{"compound": "vacancy-compensated Sr-doped Pca2₁ HfO2, Sr on 3.12% of cation sites and vacancies on 1.56% of O sites", "system": "clamped to the polar phase's (001) plane at +1% biaxial strain, in its own lowest orientation, one quasi-random Hf31SrO63 cell", "method": "r²SCAN+rVV10", "effective coordination number of Sr": 6.2, "mean bond length of Sr [Å]": 2.440, "effective coordination number of Hf": 6.6, "mean bond length of Hf [Å]": 2.131, "effective coordination number of O": 3.3, "mean bond length of O [Å]": 2.132}